Calculated properties

Crystal; Space group; System; Theory; Remark; Substitution energy E_sub [eV]
MoTi2; I4/mmm, no. 139; Zr_Ti, 1 out of 18; HSE; -; -0.01
SnZnCu2O4; Pmm2, no. 25; Mg_Cu (site 1 of 2), 1 out of 8; HSE06+D3(BJ); doubtful: it includes the strain energy of another functional's geometry; -4.02
ZnWN2; P63mc; V substituting for W, 1 in 8; r²SCAN; doubtful: two programs disagree under PBEsol; -0.64
strontium hafnium oxide (SrHfO3); R-3c, no. 167; Nb_Hf, 1 out of 6; r2SCAN+D3(BJ); doubtful: it includes the strain energy of another functional's geometry; 3.26
In5As3S3; Pm, no. 6; Zn_In (next to 4 As), 1 out of 15; HSE; -; 0.91
Pt3Si; Pnma; Sb substituting for Si, 1 in 8; r2SCAN+rVV10+SOC; doubtful: it includes the strain energy of another functional's geometry; 2.09
Ag2PO4; Fddd; As substituting for P, 1 in 6; DFT-LDA; doubtful: it includes the strain energy of another functional's geometry; 4.25
Ba4Ag2Ga; R-3m; Cd substituting for Ag, 1 in 8; MACE-MPA-0 (machine-learned potential); -; -0.12
Ga6N2PAs3; P1, no. 1; O_N (site 2 of 2), 1 out of 4; GGA-PBEsol; -; -1.94
NiSi; Pmmn; Pd substituting for Ni, 1 in 16; HSE; -; 0.07
AgCrY2C; P4/mmm, no. 123; Lu_Y, 1 out of 12; MS1; doubtful: it includes the strain energy of another functional's geometry; 0.10
W3TaS4Se4; Cm, no. 8; Sb_Se (site 4 of 4), 1 out of 8; r2SCAN+D3(BJ)-ATM+SOC; doubtful: it includes the strain energy of another functional's geometry; 2.18
Fe11Si5; Pm-3m, no. 221; Ge_Fe (next to 8 Fe), 1 out of 22; r²SCAN; doubtful: it includes the strain energy of another functional's geometry; 0.76
AlCo2Si2; P-3m1, no. 164; Ge_Co, 1 out of 12; SevenNet-0 (machine-learned potential); -; 2.57
InSbTe2; R3m, no. 160; Se_Te (site 1 of 2), 1 out of 14; WC; doubtful: it includes the strain energy of another functional's geometry; -0.23
MgHgSe2; P1; Li substituting for Hg (site 1 of 2), 1 in 8; r²SCAN; -; -0.73
CuYAs2; C2/m, no. 12; Sb_As (4-fold site), 1 out of 16; r²SCAN; doubtful: the cells may differ in a second way, such as a distortion that only some of them made, so their differences needn't come from the stated change; 0.78
Ag2SiS3; Cmc21, no. 36; Sn_Si, 1 out of 6; HSE; -; 0.97
D022 titanium trialuminide; -; W_Ti, 1 out of 9; SOGGA; -; 0.82
B1 niobium(IV) carbide; -; Ru_Nb, 1 out of 16; MACE-MPA-0 (machine-learned potential); -; 3.01
Ga2In3N5; Cm, no. 8; S_N (site 2 of 5), 1 out of 15; PBEsol+D3; doubtful: it includes the strain energy of another functional's geometry; 0.19
Pb4Sn2STe5; P3m1; I substituting for Te (site 3 of 5), 1 in 20; r2SCAN+SOC; doubtful: it includes the strain energy of another functional's geometry; -0.23
Nb2AsP; C2; Hf substituting for Nb (site 5 of 5), 1 in 16; SCAN+rVV10; doubtful: it includes the strain energy of another functional's geometry; -0.17
FeCr3Mo2; R-3m, no. 166; vanadium-for-Mo substitution, 1 out of 8; r²SCAN; -; -0.13